First-principles data

compound & system & method & remark & result \\
\hline
amorphous SiO2 with 4.1 OH per nm² & reaction OH* + pyrrole → NC4H4* + H2O, 1.45 nm² cell, gas at 10 Pa & transition-state theory on optB88-vdW//r2SCAN+rVV10 & r2SCAN+rVV10 missed its lab check on sticking probabilities; an approximate top, which may be no true saddle; one patch of a glass that a learned potential made; the adsorbed and transition states count from slightly different forms of the surface; the slab has a lower form & log10(net TOF / s⁻¹) at 150 °C, without competing reactions -8.4; log10(net TOF / s⁻¹) at 250 °C, without competing reactions -6.8; log10(net TOF / s⁻¹) at 350 °C, without competing reactions -5.7; log10(net TOF / s⁻¹) at 450 °C, without competing reactions -5.0 \\
a single Ag adatom at a close-packed step of W(110) & - & r2SCAN+rVV10 & this method missed its lab check on barriers; a lower route may have been missed; the slab's magnetism may be an artefact & energy barrier for an adatom at the upper step edge to hop down to the lower terrace 0.387 eV \\
fluorinated anatase TiO$_2$(101), with 10.3 F per nm² & reaction Ti(CH3)3* + F* + Al(CH3)3(g) → Ti(CH3)4* + AlF(CH3)2(g) at a top Ti atom (originally bonded to 4 O and 2 F), in-plane supercell area: 1.16 nm2 & rev-vdW-DF2//r2SCAN+rVV10 & not checked against measurements; a state may be metastable & reaction energy for uptake of the ligand 0.26 eV \\
pristine α-Al$_2$O$_3$(0001) & Si atom (bonded to H and 3 C) of intact adsorbed SiHMe3, coverage 0.73 × 10¹⁴ cm⁻² & r2SCAN ΔSCF on r2SCAN+rVV10 geometries & not checked against measurements; at best metastable, as a reacted form is lower & core-level Si 2p3/2 binding-energy shift (relative to Si bonded to H and 3 C in gaseous SiHMe3) 0.37 eV; initial-state part of the Si 2p3/2 shift (relative to Si bonded to H and 3 C in gaseous SiHMe3) 1.35 eV; final-state (screening) part of the Si 2p3/2 shift (relative to Si bonded to H and 3 C in gaseous SiHMe3) -0.98 eV \\
amorphous-phase Si$_3$N$_4$ & one Kr atom & r2SCAN+rVV10 & not checked against measurements; a learned potential made the glass; in some cells a lower path may be missing & 5-cell median of the bottleneck energy on the easiest permeation path through the glass, relative to the permeant in vacuum 9.01 eV; permeation barrier height ΔE‡ + ΔZPE (highest point of the easiest path through the glass minus the free gas, median of 5 cells) 9.04 eV; 5-cell median of the bottleneck energy on the easiest diffusion path through the glass, relative to the most stable site 7.04 eV; diffusion barrier height ΔE‡ + ΔZPE (highest point of the easiest path through the glass minus the lowest site, median of 5 cells) 7.04 eV \\
the gas-phase dissociative electron attachment e⁻ + AlHF2 → AlF2⁻ + H & - & ωB97M-V//ωB97X-D3(BJ) & not checked against measurements & 0 K thermochemical threshold energy 1.63 eV \\
N dopant at the O site of amorphous In-Zn-O with cation ratio In:Zn = 1:5 & in place of an O atom that was bonded to four Zn atoms at 1.95, 1.96, 1.96 and 2.01 Å & HSE06 & a learned potential made the glass; not checked against measurements, and a related check on crystals missed; a single hole may be bound too weakly; one site in one model & correlation energy U -0.45 eV \\
α-germanium & S$_{\mathrm{Ge}}$, spin magnetic moments of 0 and 1 μB in charge states +2 and +1, respectively & r2SCAN + one-dimensional multiphonon theory with HSE06 coupling & other routes probably dominate; such values missed their lab check badly, and real capture can be far faster & direct NMP hole capture cross section, 300 K, charge state +1 2e-20 cm² \\